rev-vdW-DF2 run on α-cristobalite SiO2(101) with 4.9 single silanols per nm², band of the antisymmetric C-H stretch of CH2 bonded to two C (mixed with the antisymmetric C-H stretch of CH3 bonded to C; antisymmetric C-H stretch of CH2 bonded to C and Si; one mode per cell) at the reacting site after the step O-H* + Si(nPr)(OMe)3 → O-Si(nPr)(OMe)2* + MeOH, 1.6 nm² cell (remark: the product may have lower forms) finished: mean bond distance of the stretching bonds = 1.104 Å